DFT results

Crystal  Symmetry  Method  Volume per atom [A^3/atom]
tetragonal Al6Ga4TiHf  I-42m, tetragonal  DFT-HSE06  17
hexagonal Ag6CaSr2  P6/mmm, hexagonal  DFT-r2SCAN  26